First-principles data

compound; system; functional; shortest bond from adsorbate N to surface Ge [angstrom]; largest change in C-N bond length on adsorption [angstrom]; largest change in C-H bond length on adsorption [angstrom]
HNEtMe adsorbed on bare Ge(100), with buckled dimers (p(2×2)); coverage 0.78 per nm², intact; r2SCAN+rVV10; 2.09; 0.033; -0.013